Calculations on Ga2GeS (R-3m) with PET-OMat-S (machine-learned potential) yield a lowest zone-center optical phonon frequency (negative if imaginary) of 87.64 cm^-1.
Calculations on Hg2MgTe3 (Imm2) with PBEsol yield a lowest zone-center optical phonon frequency (negative if imaginary) of 23.31 cm^-1, an average lattice thermal conductivity at 300 K of 1.161 W m⁻¹ K⁻¹ and a mean κ_lat of the monoisotopic crystal at T = 300 K of 1.166 W m⁻¹ K⁻¹.
Calculations on Ba2Pb2P2O (I4/mmm) with r2SCAN (remark: doubtful) yield a lowest zone-center optical phonon frequency (negative if imaginary) of -102.8 cm^-1.
Calculations on rutile SnO2 (P42/mnm) (+1.5% biaxial strain in the (100) plane, other dimensions held) with r2SCAN yield a lowest zone-center optical phonon frequency (negative if imaginary) of 138.6 cm^-1.
With HSE06, we obtain for SrCa3Ge2O8 (Pm) a lowest zone-center optical phonon frequency (negative if imaginary) of -71.75 cm^-1.
Calculations on Hf3ZrCN3 (P3m1) with PET-OMat-S (machine-learned potential) yield a lowest zone-center optical phonon frequency (negative if imaginary) of 80.47 cm^-1.
With PBEsol, we obtain for ordered Cs0.25Rb0.75Cl2 (Cm) (fixed CsRb3Br8 cell) a lowest zone-center optical phonon frequency (negative if imaginary) of 19.19 cm^-1, a mean electronic dielectric constant ε_∞ of 2.801 and a static refractive index n(0) averaged over directions of 1.674.
Calculations on epsilon-FeSi-type NiSi (-1.2% uniaxial strain parallel to [001]) with PBEsol yield a lowest zone-center optical phonon frequency (negative if imaginary) of 104.3 cm^-1.